First-principles data

| Formula | System | Functional | Remark | Result |
|---|---|---|---|---|
| amorphous indium gallium zinc oxide with an atomic ratio of In:Ga:Zn = 4:2:3 | O atom (bonded to 1 In and 2 Zn; 2.88 Å from the defect) at an O vacancy with one H 3.4 Å away (charge -1; as H on metal; the missing O was bonded to 1 In, 1 Ga and 2 Zn; the metals nearest to the vacant site are In at 1.4 Å, In at 2.1 Å, In at 2.1 Å, Zn at 3.0 Å and Ga at 3.4 Å) | LAK on r²SCAN geometries | such values missed their lab check; a learned potential made the glass; metals trap two of the electrons, and in HSE06 such forms are almost never as stable as charge +1 | quadrupole coupling C_Q of ¹⁷O 4.04 MHz |
| amorphous oxide of In and Zn in the atomic ratio 1:2 | O atom (bonded to 3 Zn; 2.63 Å from the defect) at an O vacancy (charge 0; the missing O was bonded to 3 Zn; nearest metals Zn at 1.5 Å, Zn at 1.7 Å, Zn at 1.7 Å, Zn at 2.9 Å and Zn at 3.2 Å) | r2SCAN | such values missed their lab check; a learned potential made the glass | quadrupole coupling C_Q of ¹⁷O 4.78 MHz; field-gradient asymmetry η 0.22 |
| amorphous In2O3 | O atom (bonded to 3 In at 2.03 to 2.12 Å), defect-free, quenched sample 6 | r²SCAN with semicore states | such values missed their lab check; a learned potential made the glass | quadrupole coupling C_Q of ¹⁷O 5.61 MHz |
| amorphous In-Ga oxide (In:Ga = 1:5) | O atom (bonded to 3 Ga; 3.03 Å from the defect) at an O vacancy holding one H (charge +1; as H on metal; the missing O was bonded to 4 Ga; nearest metals Ga at 1.9 Å, Ga at 2.2 Å, Ga at 2.3 Å, Ga at 2.5 Å and Ga at 3.3 Å) | r2SCAN | such values missed their lab check; a learned potential made the glass | quadrupole coupling C_Q of ¹⁷O 4.95 MHz; field-gradient asymmetry η 0.88 |
| amorphous oxide of In and Ga in the atomic ratio 1:2 | O atom (bonded to 1 In and 2 Ga; to 2 In and 2 Ga without the defect; 2.13 Å from the defect) at an O vacancy holding one H (charge +1; as H on metal; the missing O was bonded to 1 In and 2 Ga; nearest metals Ga at 1.9 Å, In at 2.2 Å, Ga at 2.3 Å, Ga at 3.1 Å and Ga at 3.7 Å) | LAK on r²SCAN geometries | such values missed their lab check; a learned potential made the glass | quadrupole coupling C_Q of ¹⁷O 6.05 MHz |
| amorphous Ga-Zn oxide (Ga:Zn = 1:1) | O atom (bonded to 1 Ga and 2 Zn at 1.82 to 1.97 Å), defect-free, quenched sample 8 | LAK on r²SCAN geometries | such values missed their lab check; a learned potential made the glass | quadrupole coupling C_Q of ¹⁷O 4.89 MHz |
| amorphous oxide of In and Zn in the atomic ratio 2:1 | O atom (bonded to 4 In; to 3 In without the defect; 2.64 Å from the defect) at an O vacancy (charge +2; the missing O was bonded to 3 In; nearest metals In at 2.3 Å, In at 2.3 Å, In at 2.4 Å, Zn at 3.1 Å and In at 3.6 Å) | HSE06 on r²SCAN geometries | such values missed their lab check; a learned potential made the glass | quadrupole coupling C_Q of ¹⁷O 3.21 MHz |
| amorphous indium gallium zinc oxide with an atomic ratio of In:Ga:Zn = 10:1:1 | O atom (bonded to 2 In, 1 Ga and 1 Zn; 3.29 Å from the defect) at an O vacancy holding one H (charge +1; as H on metal; the missing O was bonded to 3 In and 1 Ga; nearest metals Ga at 1.8 Å, In at 2.2 Å, In at 2.5 Å, In at 2.8 Å and In at 3.6 Å) | HSE06 on r²SCAN geometries | such values missed their lab check; a learned potential made the glass; the structure isn't a minimum in HSE06 | quadrupole coupling C_Q of ¹⁷O 2.12 MHz |
| amorphous indium gallium zinc oxide with an atomic ratio of In:Ga:Zn = 3:2:1 | O atom (bonded to 1 In and 2 Ga; to 2 In and 2 Ga without the defect; 1.96 Å from the defect) at an O vacancy (charge +2; the missing O was bonded to 1 In, 2 Ga and 1 Zn; nearest metals Zn at 2.4 Å, Ga at 2.5 Å, In at 2.8 Å, Ga at 2.9 Å and Ga at 3.5 Å) | LAK on r²SCAN geometries | such values missed their lab check; a learned potential made the glass | quadrupole coupling C_Q of ¹⁷O 4.20 MHz |
| amorphous In-Ga oxide (In:Ga = 2:1) | O atom (bonded to 3 In at 2.08 to 2.14 Å), defect-free, quenched sample 4 | LAK on r²SCAN geometries | such values missed their lab check; a learned potential made the glass | quadrupole coupling C_Q of ¹⁷O 2.07 MHz |
| amorphous oxide of In and Ga in the atomic ratio 1:1 | O atom (bonded to 1 In and 2 Ga; 2.66 Å from the defect) at two interstitial H from a split H2 (charge 0; as one H on metal and a hydroxyl; the metals nearest to either H are In at 1.8 Å, Ga at 2.3 Å, In at 2.7 Å, In at 2.7 Å and In at 2.8 Å) | r2SCAN | such values missed their lab check; a learned potential made the glass | quadrupole coupling C_Q of ¹⁷O 5.92 MHz; field-gradient asymmetry η 0.56 |
| amorphous oxide of Ga and Zn in the atomic ratio 5:1 | O atom (bonded to 3 Ga; 3.73 Å from the defect) at interstitial H (charge +1; as a hydroxyl; nearest metals Ga at 2.3 Å, Ga at 2.8 Å, Ga at 2.9 Å, Zn at 2.9 Å and Ga at 3.1 Å) | LAK on r²SCAN geometries | such values missed their lab check; a learned potential made the glass | quadrupole coupling C_Q of ¹⁷O 4.74 MHz |
| amorphous indium gallium zinc oxide with an atomic ratio of In:Ga:Zn = 3:1:1 | O atom (bonded to 2 In and 2 Zn at 1.95 to 2.39 Å), no defects, quench #8 | LAK on r²SCAN geometries | such values missed their lab check; a learned potential made the glass; the sign means little, as η is near 1 | quadrupole coupling C_Q of ¹⁷O 3.28 MHz |
| amorphous oxide of Ga and Zn in the atomic ratio 1:2 | O atom (bonded to 3 Zn; 3.69 Å from the defect) at interstitial H (charge -1; as a hydroxyl; nearest metals Zn at 2.5 Å, Ga at 2.5 Å, Zn at 2.6 Å, Zn at 2.7 Å and Zn at 3.0 Å) | HSE06 on r²SCAN geometries | such values missed their lab check; a learned potential made the glass; metals trap two of the electrons, and in HSE06 such forms are almost never as stable as charge +1; includes a lasting rearrangement of the glass | quadrupole coupling C_Q of ¹⁷O 5.26 MHz |
| amorphous In-Ga-Zn oxide (In:Ga:Zn = 1:2:1) | O atom (bonded to 1 In, 2 Ga and 1 Zn at 1.91 to 2.44 Å), defect-free, quenched sample 6 | r²SCAN with semicore states | such values missed their lab check; a learned potential made the glass | quadrupole coupling C_Q of ¹⁷O -3.70 MHz |
| amorphous oxide of Ga and Zn in the atomic ratio 2:1 | O atom (bonded to 2 Ga and 1 Zn; 2.64 Å from the defect) at interstitial H (charge +1; as a hydroxyl; nearest metals Ga at 2.4 Å, Zn at 2.5 Å, Zn at 2.6 Å, Ga at 2.7 Å and Ga at 3.0 Å) | HSE06 on r²SCAN geometries | such values missed their lab check; a learned potential made the glass; includes a lasting rearrangement of the glass | quadrupole coupling C_Q of ¹⁷O 5.86 MHz |
| amorphous In-Zn oxide (In:Zn = 1:5) | O atom (bonded to 1 In and 3 Zn; 3.75 Å from the defect) at interstitial H (charge -1; as a hydroxyl; nearest metals Zn at 2.3 Å, Zn at 2.3 Å, Zn at 2.6 Å, In at 2.6 Å and In at 2.6 Å) | HSE06 on r²SCAN geometries | such values missed their lab check; a learned potential made the glass; metals trap two of the electrons, and in HSE06 such forms are almost never as stable as charge +1 | quadrupole coupling C_Q of ¹⁷O 1.85 MHz |
| amorphous indium gallium zinc oxide with an atomic ratio of In:Ga:Zn = 2:1:2 | O atom (bonded to 2 In and 1 Ga; 2.76 Å from the defect) at an O vacancy with one H 2.9 Å away (charge -1; as H on metal; the missing O was bonded to 2 Ga and 1 Zn; the metals nearest to the vacant site are In at 2.1 Å, In at 2.1 Å, Zn at 2.2 Å, Zn at 3.3 Å and Ga at 3.4 Å) | r2SCAN | such values missed their lab check; a learned potential made the glass; it may ionize in a larger cell; metals trap two of the electrons, and in HSE06 such forms are almost never as stable as charge +1; includes a lasting rearrangement of the glass | quadrupole coupling C_Q of ¹⁷O 5.89 MHz; field-gradient asymmetry η 0.32 |
| amorphous indium gallium zinc oxide with an atomic ratio of In:Ga:Zn = 2:3:1 | O atom (bonded to 2 In and 1 Ga; 3.46 Å from the defect) at interstitial H (charge +1; as a hydroxyl; nearest metals Zn at 2.5 Å, Ga at 2.6 Å, In at 2.6 Å, In at 2.7 Å and In at 2.7 Å) | LAK on r²SCAN geometries | such values missed their lab check; a learned potential made the glass | quadrupole coupling C_Q of ¹⁷O 5.99 MHz |
| amorphous oxide of In and Zn in the atomic ratio 5:1 | O atom (bonded to 3 In and 1 Zn; 3.31 Å from the defect) at an O vacancy holding one H (charge -1; as H on metal; the missing O was bonded to 3 In; nearest metals In at 1.7 Å, In at 2.0 Å, In at 2.3 Å, In at 2.9 Å and Zn at 3.4 Å) | LAK on r²SCAN geometries | such values missed their lab check; a learned potential made the glass; the structure isn't a minimum in HSE06; it may ionize in a larger cell; metals trap two of the electrons, and in HSE06 such forms are almost never as stable as charge +1 | quadrupole coupling C_Q of ¹⁷O 1.56 MHz |
| InGaZnO4 in the amorphous phase | O atom (bonded to 1 Ga and 2 Zn; 3.12 Å from the defect) at an O vacancy (charge +2; the missing O was bonded to 4 Zn; nearest metals Zn at 2.3 Å, Zn at 2.4 Å, Zn at 2.4 Å, Zn at 3.3 Å and Zn at 3.4 Å) | HSE06 on r²SCAN geometries | such values missed their lab check; a learned potential made the glass | quadrupole coupling C_Q of ¹⁷O 4.87 MHz |
| amorphous indium gallium zinc oxide with an atomic ratio of In:Ga:Zn = 2:1:3 | O atom (bonded to 2 Ga and 1 Zn at 1.84 to 2.00 Å), no defects, quench #6 | LAK on r²SCAN geometries | such values missed their lab check; a learned potential made the glass | quadrupole coupling C_Q of ¹⁷O 3.80 MHz |
| amorphous oxide of Ga and Zn in the atomic ratio 1:5 | O atom (bonded to 1 Ga and 3 Zn; 2.49 Å from the defect) (the higher in coupling of 2 such) at an O vacancy holding one H (charge +1; as H on metal; the missing O was bonded to 5 Zn; nearest metals Zn at 1.9 Å, Zn at 2.3 Å, Zn at 2.3 Å, Zn at 2.4 Å and Zn at 2.7 Å) | LAK on r²SCAN geometries | such values missed their lab check; a learned potential made the glass | quadrupole coupling C_Q of ¹⁷O -2.95 MHz |
| amorphous oxide of In and Ga in the atomic ratio 3:1 | O atom (neighbours Ga at 1.85 Å (which has 4 O), Ga at 1.94 Å (5 O), In at 2.09 Å (5 O); 2.83 Å from the defect) at an O vacancy holding one H (charge +1; as H on metal; the missing O was bonded to 3 In; nearest metals In at 2.2 Å, In at 2.5 Å, In at 2.6 Å, In at 2.8 Å and Ga at 3.0 Å) | r2SCAN | such values missed their lab check; a learned potential made the glass | quadrupole coupling C_Q of ¹⁷O 5.65 MHz; field-gradient asymmetry η 0.07 |